Calculated properties

Ge(001)-(2×1)-H surface, reaction SnCl2(g) + H* → SnHCl2* (insertion in a surface bond) at a surface Ge atom, 2.56 nm² surface cell
functional: HSE06-D3(BJ)//r²SCAN+rVV10
remark: not checked against measurements; a lower path may exist
activation energy with respect to the adsorbed reactant: 1.48 eV
saddle-point energy relative to the separated reactants: 0.55 eV
reverse activation barrier Ea(rev): 1.41 eV
Ea,overall (largest energy increase from any state to a later one): 1.48 eV

amorphous SiO₂ terminated with free OH groups at 1.4 per nm², etch step (*O)3Si(OH) + HF(g) + H2O(g) → (*O)2SiF(OH) + *OH + H2O(g) (HF breaking the Si-O back bond, with H2O as the proton's relay), initial d(Si-O) = 1.62, 1.64, 1.64, 1.66 Å at the reacting Si, 1.66 Å bond broken, cell area 1.45 nm²
functional: r²SCAN+rVV10
remark: this method missed its lab check on barriers; a lower path may exist; one patch of a glass that a learned potential made; one site of one small amorphous model; the saddle covers only part of the step; the surface is metastable, as it has a lower form
reaction barrier measured from the adsorbed initial state: 0.44 eV
relative TS energy (separated reactants = 0): -0.80 eV
activation energy of the reverse reaction starting from the adsorbed products: 2.14 eV
effective barrier (largest energy rise from an earlier to a later state along the pathway, including desorption): 0.70 eV

Si(100)-(2×1), with one H on each dimer atom, etch step (*Si)2(*SiH)Si• + CHF3(g) → (*Si)2(*SiH)SiF + CHF2(g) (the dangling bond taking F from CHF3), 1.18 nm² cell
functional: HSE06-D3(BJ)//r²SCAN+rVV10 with a CCSD(T) cluster correction
remark: this method missed its lab check on barriers; semilocal DFT tends to lower or remove radicals' barriers
reaction barrier measured from the adsorbed initial state: 1.68 eV
relative TS energy (separated reactants = 0): 1.53 eV
activation energy of the reverse reaction starting from the adsorbed products: 2.00 eV
effective barrier (largest energy rise from an earlier to a later state along the pathway, including desorption): 1.68 eV

hydroxylated α-phase Al₂O₃(0001) at 15.3 bridging OH per nm², reaction O-H* + InCp → O-In* + CpH (first ligand exchange), 1.37 nm² supercell
functional: HSE06-D3(BJ)//r²SCAN+rVV10
remark: r2SCAN+rVV10 missed its lab check on barriers
ΔE‡ relative to the adsorbed reactants: 1.33 eV
relative energy of the TS (separated reactants = 0): 0.65 eV
reverse barrier height measured from the adsorbed product state: 0.69 eV
effective barrier with desorption included (largest climb from any state to a later one along the reaction path): 1.33 eV

OH/NH-terminated β-Si₃N₄(0001) (6.0 OH/nm², 6.0 NH/nm²), etch step (*N)2(*NH)Si(OH) + HF(g) + NH3(g) → (*N)2(*NH)SiF + H2O(g) + NH3(g) (HF replacing OH, with NH3 as the proton's relay), 1.50 nm² surface cell
functional: HSE06-D3(BJ)//r²SCAN+rVV10 with a CCSD(T) cluster correction
remark: r2SCAN+rVV10 missed its lab check on barriers; a higher saddle may lie on the way; a lower path may exist; a proton is already shared or passed in the adsorbed state; the saddle covers only a later part of the step; the surface is metastable, as it has a lower form
reaction barrier measured from the adsorbed initial state: 1.48 eV